First-principles data

Crystal & Symmetry & Functional & Volume per atom [A^3/atom] \\
\hline
NbMo$_{3}$ & No. 225 & r²SCAN & 16 \\
LuScW$_{2}$N$_{6}$ & No. 7 & r²SCAN & 11 \\
Pr$_{2}$MgAu$_{4}$Hg$_{3}$ & No. 166 & r²SCAN & 23 \\
ZrVAs & No. 139 & GGA-PBEsol & 16 \\